r2SCAN+D3(BJ) predicts that a two-dimensional crystal of Sn4GeS4Se6 (space group Cm, no. 8) (1 monolayer) has a formation energy from the elements of -0.36 eV atom⁻¹. PET-OMat-S (machine-learned potential) gives BaEu3H4Cl4 (space group I4mm, no. 107) a formation energy from the elements of -1.62 eV atom⁻¹. LDA predicts that AlGeS3 (space group P-31m, no. 162) (remark: doubtful: it includes the strain energy of another functional's geometry) has a formation energy from the elements of -0.77 eV atom⁻¹. BEEF-vdW gives Sr3Mg2Al4 (space group C2/m) (remark: doubtful: it includes the strain energy of another functional's geometry) a formation energy from the elements of -0.13 eV atom⁻¹. PBEsol gives Ag5Cu3 (space group Pmm2, no. 25) a formation energy from the elements of 0.06 eV atom⁻¹. MACE-MPA-0 (machine-learned potential) gives Zr4Ag3Pd5Sn4 (space group P-43m, no. 215) a formation energy from the elements of -0.50 eV atom⁻¹. PET-OMat-S (machine-learned potential) predicts that Al5Ga3P2Sb6 (space group Pm, no. 6) has a formation energy from the elements of -0.18 eV atom⁻¹. r2SCAN predicts that eta-Ti3N2 (space group R-3m, no. 166) has a formation energy from the elements of -1.68 eV atom⁻¹. LDA gives Y3GaO (space group Cmcm, no. 63) (remark: doubtful: it includes the strain energy of another functional's geometry) a formation energy from the elements of -1.64 eV atom⁻¹. N12 predicts that La2CrAl3 (space group P6_3/mmc, no. 194) (remark: doubtful: it includes the strain energy of another functional's geometry) has a formation energy from the elements of -0.29 eV atom⁻¹. r2SCAN gives Rb2VCl4Br2 (space group I4/mmm, no. 139) a formation energy from the elements of -1.77 eV atom⁻¹. r2SCAN+rVV10+SOC predicts that SrLaIr2Ga2 (space group P-3m1, no. 164) (remark: doubtful: it includes the strain energy of another functional's geometry) has a formation energy from the elements of -0.66 eV atom⁻¹.